Calculated properties

Q: What does rev-vdW-DF2 with spin-orbit coupling give for a 4-layer stack of BN in Ab Bc Ca Ab stacking (sites lettered from the bottom, anions in capitals, doped by two symmetric gates, carriers at 300 K, atoms held fixed) (remark: not checked against measurements)?
A: The fraction of holes in layer 3 from the bottom at p = 1×10¹³ cm⁻² is 0.03, the fraction of holes in layer 4 from the bottom at p = 1×10¹³ cm⁻² is 0.01, the fraction of holes in layer 1 from the bottom at p = 0.3×10¹³ cm⁻² is 0.90, the fraction of holes in layer 2 from the bottom at p = 0.3×10¹³ cm⁻² is 0.09, the fraction of holes in layer 3 from the bottom at p = 0.3×10¹³ cm⁻² is 0.01 and the fraction of holes in layer 4 from the bottom at p = 0.3×10¹³ cm⁻² is 0.00.